Calculations on KClF6 (R-3m, No. 166) with SCAN (remark: doubtful: it includes the strain energy of another functional's geometry) yield a ΔE_f of -1.29 eV/atom.